Simulation summary

At the PBEsol level, SrCu2O3 (Cmmm) shows an electronic density of states near the Fermi level (within about 0.2 eV) of 0.312 states/eV per atom. According to BLYP, α-WC has an electronic density of states near the Fermi level (within about 0.2 eV) of 0.159 states/eV per atom. According to WC, Ag7Pb (Fm-3m) (remark: doubtful: the k-mesh, or the interpolation on it, may be too coarse) has an electronic density of states near the Fermi level (within about 0.2 eV) of 0.287 states/eV per atom. At the PBEsol level, Ni$_2$AgCu$_5$ (C2/m, no. 12) (+1% axial strain in the [001] direction) shows an electronic density of states near the Fermi level (within about 0.2 eV) of 0.557 states/eV per atom, a highest spin moment of any atom of 0.053 μB, an energy relative to the unstrained structure of 0.595 meV per atom and a tension-positive uniaxial stress of 1.677 GPa. At the optB88-vdW level, Y2Cu2In (P4/mbm) (+2.4% uniaxial strain along [110], other dimensions held) shows an electronic density of states near the Fermi level (within about 0.2 eV) of 0.807 states/eV per atom. At the PBEsol level, HgSnAs$_2$ (Cm, no. 8) (remark: doubtful: it relaxed to a cell whose proportions differ from the given one's by over 8%) shows an electronic density of states near the Fermi level (within about 0.2 eV) of 0.224 states/eV per atom and an avg. Fermi velocity v$_F$ of 4.495 10⁵ m/s. According to r2SCAN, In$_2$Al$_2$NAs$_3$ (Pmm2, no. 25) has an electronic density of states near the Fermi level (within about 0.2 eV) of 0.021 states/eV per atom. At the PBEsol level, VSi$_4$C$_5$ (R3m, no. 160) shows an electronic density of states near the Fermi level (within about 0.2 eV) of 0.236 states/eV per atom, a near-E$_F$ spin polarization of -25.79 % and a highest spin moment of any atom of 0.366 μB. At the PBEsol level, Mg$_4$HgTe$_5$ (R$\bar{3}$m, no. 166) shows an electronic density of states near the Fermi level (within about 0.2 eV) of 0.240 states/eV per atom. At the r2SCAN level, U$_3$Si (I4/mmm, no. 139) shows an electronic density of states near the Fermi level (within about 0.2 eV) of 1.860 states/eV per atom and an energy relative to the Pm$\bar{3}$m phase of -33.96 meV per atom. According to LDA, Mn3AlTe6 (Pm) has an electronic density of states near the Fermi level (within about 0.2 eV) of 0.556 states/eV per atom, a near-E$_F$ spin polarization of -21.01 % and a highest spin moment of any atom of 3.167 μB. According to r2SCAN, Ag$_4$Ni$_5$ (I4/mmm, no. 139) has an electronic density of states near the Fermi level (within about 0.2 eV) of 0.777 states/eV per atom, a near-E$_F$ spin polarization of -60.65 % and a highest spin moment of any atom of 0.706 μB. At the r2SCAN+SOC level, CrSn$_2$ (P6$_2$22, no. 180) shows an electronic density of states near the Fermi level (within about 0.2 eV) of 0.615 states/eV per atom, a highest spin moment of any atom of 3.441 μB and a largest magnitude of the atomic orbital moment μ$_L$ of 0.018 μB. At the TASK level, MoSe2 (R-3m) shows an electronic density of states near the Fermi level (within about 0.2 eV) of 0.319 states/eV per atom. According to r2SCAN, VWMoMn (P4$_2$/mmc, no. 131) (under uniaxial strain of +1% in the [001] direction, other dimensions fixed) has an electronic density of states near the Fermi level (within about 0.2 eV) of 0.375 states/eV per atom, an energy relative to the unstrained structure of 1.995 meV per atom and a tension-positive uniaxial stress of 4.856 GPa. At the PBEsol level, Sc$_4$Fe (I4/m, no. 87) shows an electronic density of states near the Fermi level (within about 0.2 eV) of 1.010 states/eV per atom. At the rVV10 level, Al$_3$BN$_2$Sb$_2$ (Pm, no. 6) (lattice fixed to that of Ga$_3$BN$_2$Sb$_2$) shows an electronic density of states near the Fermi level (within about 0.2 eV) of 0.262 states/eV per atom. According to PBEsol, CaLaFe4Si4 (P4/mmm) has an electronic density of states near the Fermi level (within about 0.2 eV) of 0.822 states/eV per atom, a polycrystalline shear modulus in the Voigt-Reuss-Hill approximation of 72.78 GPa, a Young's modulus E in the Hill approximation of 181.5 GPa, a C$_{11}$ of 234.2 GPa, a C$_{12}$ of 79.03 GPa and a C$_{13}$ of 78.91 GPa. At the OFR2 level, Sc$_2$Sb$_2$Se$_3$Te$_3$ (Imm2, no. 44) shows an electronic density of states near the Fermi level (within about 0.2 eV) of 0.505 states/eV per atom. At the OFR2 level, beta-Nb$_2$C (P$\bar{3}$1m, no. 162) (under 9 GPa) shows an electronic density of states near the Fermi level (within about 0.2 eV) of 0.422 states/eV per atom. At the PBEsol level, Nd$_2$Co$_2$Al (Immm, no. 71) (under 10 GPa) (remark: doubtful: the average over energy may be far from the value at the Fermi level itself, and can even change the other way) shows an electronic density of states near the Fermi level (within about 0.2 eV) of 2.855 states/eV per atom. At the PBEsol level, Ti$_2$S$_3$ (R$\bar{3}$, no. 148) (+1.5% axial strain in the [11$\bar{2}$0] direction) shows an electronic density of states near the Fermi level (within about 0.2 eV) of 0.577 states/eV per atom, an energy relative to the unstrained structure of 1.771 meV per atom and a tension-positive uniaxial stress of 2.127 GPa. According to vdW-DF-cx, ZrAlGe (Cmcm) has an electronic density of states near the Fermi level (within about 0.2 eV) of 0.462 states/eV per atom. At the WC level, Hf$_2$Nb$_3$N$_4$ (P$\bar{3}$m1, no. 164) (lattice fixed to that of Hf$_2$Zr$_3$N$_4$) shows an electronic density of states near the Fermi level (within about 0.2 eV) of 0.373 states/eV per atom.